First-principles data

AlInSb2 (11-20) surface (P3m1), 8.9 Å thick by MACE-MPA-0 (machine-learned potential) -> surface energy per unit area 0.38 J m⁻²
cesium hexachlorotellurate (Cs2TeCl6) (Fm-3m), (111) facet, 17.4 Å thick by LDA -> surface energy per unit area 0.12 J m⁻²